SrGeSe2 (Pmc21) was studied in r2SCAN+rVV10 and r2SCAN, where its strongest IR peak position equals 106 cm-1, its infrared intensity IIR of the strongest IR-active phonon equals 513 km/mol, its infrared intensity sum equals 1095 km/mol and its highest longitudinal-optic (LO) polar mode frequency equals 265 cm-1.
Within HSE06 + SOC, Bi2O2Se (C2/c) is found to have a σ/τ (undoped, best-conducting axis, 900 K) of 0.0041 ×10¹⁸ per Ω m s, an undoped electrical conductivity over relaxation time along the second principal axis at 900 K of 0.0021 ×10¹⁸ per Ω m s and an undoped electrical conductivity over relaxation time along the third principal axis at 900 K of 0.0014 ×10¹⁸ per Ω m s.
Within r2SCAN+rVV10, vacancy-ordered double perovskite Cs2TeCl6 (300 K) is found to have a phonon thermal conductivity of 0.53 W/m-K, a monoisotopic lattice thermal conductivity of 0.54 W/m-K, a phonon thermal conductivity for a grain size of 100 nm of 0.48 W/m-K, a lattice thermal diffusivity αL of 0.41 mm²/s, a CV of 1.29 MJ/(m³ K) and a heat-capacity-weighted anharmonic linewidth-to-frequency ratio in percent of 7.4.
RuSbAs (Pmn21) was studied in r2SCAN, where its maximum Pockels coefficient r_max equals 2.16 pm/V, its maximum electro-optic figure of merit n³r equals 235 pm/V and its largest electro-optic n³r normalised to the permittivity along the field equals 6.93 pm/V.
EuBi2O4Cl (P4/mmm) (at 300 K) was studied in r2SCAN, where its phonon thermal conductivity equals 7.2 W/m-K, its monoisotopic lattice thermal conductivity equals 7.3 W/m-K, its phonon thermal conductivity for a grain size of 100 nm equals 5.5 W/m-K, its lattice thermal diffusivity αL equals 3.5 mm²/s, its CV equals 2.09 MJ/(m³ K) and its heat-capacity-weighted anharmonic linewidth-to-frequency ratio in percent equals 2.5.
Within r2SCAN + SOC, Pt5TlAs (P4/mmm) (remark: The undoped crystal's own electrons and holes change the coefficient by 10 μV/K or more up to 10²⁰ per cm³ at 300 K, up to 10²¹ at 600 K and up to 10²¹ at 900 K, and the second set's often at heavier doping and lower temperature too. Those values, of which some even have their sign reversed, hang on the overlap, and on giving electrons and holes the same relaxation time. r2SCAN can close a real gap. HSE06 gives these bands no gap) is found to have a S (undoped, τ ∝ 1/DOS, 300 K) of 0 μV K⁻¹, a S (undoped, τ ∝ 1/DOS, 600 K) of 5 μV K⁻¹ and a S (undoped, τ ∝ 1/DOS, 900 K) of 6 μV K⁻¹.
Within r2SCAN and r2SCAN+rVV10, MgZnSe2 (Cm) (remark: signs depend on the cell's orientation) is found to have a 11 component of the linear electro-optic tensor r of -1.48 pm/V, a 23 component of the linear electro-optic tensor r of 1.32 pm/V, a 42 component of the linear electro-optic tensor r of 1.11 pm/V, a 31 component of the linear electro-optic tensor r of 0.82 pm/V, a 53 component of the linear electro-optic tensor r of 0.80 pm/V and a 21 component of the linear electro-optic tensor r of 0.73 pm/V.
Within HSE06 + SOC, holes in CaCuTeF (P4/nmm) is found to have a thermoelectric power (TEP) at 900 K with doping of 1e+18 per cubic centimetre of 673 μV K⁻¹, a thermoelectric power (TEP) at 900 K with doping of 1e+19 per cubic centimetre of 476 μV K⁻¹, a thermoelectric power (TEP) at 900 K with doping of 1e+20 per cubic centimetre of 286 μV K⁻¹ and a thermoelectric power (TEP) at 900 K with doping of 1e+21 per cubic centimetre of 129 μV K⁻¹.
NiSnTeO6 (P-31c) was studied in r2SCAN+U and HSE06, where its highest longitudinal-optic (LO) polar mode frequency equals 770 cm-1.
Conduction-band electrons in Ba3ZrSn2O9 (P-3m1) was studied in r2SCAN + SOC, where its thermoelectric power (TEP) at 600 K with doping of 1e+18 per cubic centimetre equals -452 μV K⁻¹, its thermoelectric power (TEP) at 600 K with doping of 1e+19 per cubic centimetre equals -259 μV K⁻¹ and its thermoelectric power (TEP) at 600 K with doping of 1e+20 per cubic centimetre equals -98 μV K⁻¹.
double perovskite LiSm2IrO6 was studied in r2SCAN and HSE06, where its ε(0) equals 19.
Ba2CaWO6 (I4/m) was studied in r2SCAN, where its average energy of the polar longitudinal-optic modes equals 60 meV.
Within r2SCAN+rVV10 and r2SCAN, InSbS3 (Pnma) is found to have a strongest IR peak position of 144 cm-1, an infrared intensity IIR of the strongest IR-active phonon of 705 km/mol, an infrared intensity sum of 2711 km/mol and a highest longitudinal-optic (LO) polar mode frequency of 324 cm-1.
Hole-type charge carriers in hexagonal tungsten bronze-type AlF3 was studied in r2SCAN + SOC (remark: The holes are so heavy that they may hop rather than move in bands, which the calculation assumes), where its thermoelectric power (TEP) at 600 K with doping of 1e+18 per cubic centimetre equals 821 μV K⁻¹, its thermoelectric power (TEP) at 600 K with doping of 1e+19 per cubic centimetre equals 623 μV K⁻¹, its thermoelectric power (TEP) at 600 K with doping of 1e+20 per cubic centimetre equals 425 μV K⁻¹ and its thermoelectric power (TEP) at 600 K with doping of 1e+21 per cubic centimetre equals 231 μV K⁻¹.
Within r2SCAN, ScV2Ga4 (I4/mmm) is found to have an rms atomic displacement of scandium per Cartesian direction at 0 K of 0.048 angstrom, an rms atomic displacement of vanadium per Cartesian direction at 0 K of 0.040 angstrom and an rms atomic displacement of gallium per Cartesian direction at 0 K of 0.041 angstrom.
Within r2SCAN, SrCaGa2N2 (P4mm) (600 K) (remark: metallic, and in good metals electrons carry most of the heat; the lattice part leaves out scattering by electrons, so may be too high) is found to have a phonon thermal conductivity in the a direction inside one 100 nm grain of 1.2 W/m-K, a b-axis lattice thermal conductivity of a single 100 nm grain of 1.2 W/m-K and a c-axis lattice thermal conductivity of a single 100 nm grain of 0.77 W/m-K.
Within r2SCAN, Mg6SiO8 (Fm-3m) (300 K) is found to have an ω at 50% κph accumulation (100 nm grains) of 167 cm-1 and an ω at 90% κph accumulation (100 nm grains) of 391 cm-1.
Within r2SCAN+rVV10, Sc2CF2 (R-3m) is found to have a constant-volume specific heat (Cv, 298 K) of 0.713 J/g·K.
K3TaF8 (P63mc) was studied in r2SCAN, where its NLO coefficient d_powder equals 0.10 pm/V, its d_max for E(2ω) ∥ E(ω) equals 0.23 pm/V and its Miller's ratio equals 0.070 pm/V.
FeAl(BO3)2 (R-3) was studied in r2SCAN+U (remark: without LO-TO splitting), where its highest phonon wavenumber at q = 0 (without LO–TO splitting) equals 1249 cm-1.
RbIn5S8 (C2/m) was studied in r2SCAN, where its optical permittivity ε_opt equals 6.18, its phonon contribution to the static permittivity equals 16.5, its refr. index equals 2.49, its optical birefringence equals 0.100, its normal-incidence reflectivity from ε∞ equals 0.182 and its electronic dipole polarizability equals 51.1 Å³ per formula unit.
Within HSE06 + SOC, wurtzite-stannite Cu2ZnGeS4 (Pmn21) is found to have an intrinsic carrier concentration ni at T = 900 K of 6.8e+14 per cm³.
Within HSE06 + SOC, hole-type charge carriers in SrYCuSe3 (Cmcm) is found to have a thermoelectric power (TEP) at room temperature with doping of 1e+18 per cubic centimetre of 449 μV K⁻¹, a thermoelectric power (TEP) at room temperature with doping of 1e+19 per cubic centimetre of 262 μV K⁻¹, a thermoelectric power (TEP) at room temperature with doping of 1e+20 per cubic centimetre of 125 μV K⁻¹ and a thermoelectric power (TEP) at room temperature with doping of 1e+21 per cubic centimetre of 37 μV K⁻¹.
Within r2SCAN, marcasite-type NiSb2 is found to have an rms atomic displacement of nickel per Cartesian direction at 298 K of 0.076 angstrom and an rms atomic displacement of antimony per Cartesian direction at 298 K of 0.081 angstrom.